crystal, space group, system, functional, result
AuAlSe2, Pmn21, "sheet, 2 layers", HSE06@PBE, ionization energy 5.22 eV
CsCNS, Pnma, "(100) surface, 11.9 Å film", GGA-PBEsol, conduction band minimum below the vacuum level 1.32 eV